DFT results

Cu (Fm-3m), cleavage through a sheet of Bi on Cu sites in the (111) plane, 18.09 Bi per nm² or 1 per primitive cell of the plane, neutral cell, cut between atomic planes 2.06 Å apart | RPBE on rescaled r2SCAN geometries (remark: not checked against measurements; the guests by themselves already part the crystal) | relaxed work of separation (both faces together): 0.578 J/m²
Ru (P6₃/mmc, #194), cleavage through a sheet of Fe on Ru sites in the (0001) plane, Fe coverage 3.95 atoms nm⁻² or 1 per 4 primitive 1×1 cells, no net cell charge, cleavage through a 2.13 Å interlayer gap | r2SCAN (remark: not checked against measurements) | relaxed work of separation (both faces together): 5.44 J/m²